| formula | system | functional | remark | height gain of the CH₃ after 6.85 fs [angstrom] | height gain of the CH₃ after 14.71 fs [angstrom] | height gain of the CH₃ after 26.71 fs [angstrom] | height gain of the CH₃ after 43.21 fs [angstrom] |
|---|---|---|---|---|---|---|---|
| amorphous SiO2 with 4.1 Si-CH3 per nm² | recoil ejection of CH3 from the surface, kick along the outward normal to the group CH3 as a whole, which has 1 C-Si bond to the surface and whose C lies 0.82 Å below the highest atom, 1.45 nm² cell at 0 K, one trajectory after a recoil of 4.993 eV | r2SCAN molecular dynamics | a learned potential made the glass | 0.520 | 1.00 | 1.52 | 2.00 |